First-principles data

| Formula | Space group | Theory | Remark | Result |
|---|---|---|---|---|
| B2 RuZr | Pm$\bar{3}$m, No. 221 | DFT (r2SCAN) | - | N(E) within ~0.2 eV of E$_F$ 0.253 states/eV per atom; average electron speed at the Fermi level 6.777 10⁵ m/s |
| InYAlN$_3$ | P2$_1$, No. 4 | PET-OMat-S+D3(BJ) (machine-learned potential) | - | incompressibility 142 GPa |
| Ag$_2$GaAlO$_4$ | P$\bar{3}$m1, No. 164 | DFT (PBE) | - | static k value 11.1 |
| mercury oxide (HgO) | P6$_3$mc, No. 186 | DFT (PBE) | without LO-TO splitting | ω$_{max}$(Γ) 369 cm-1 |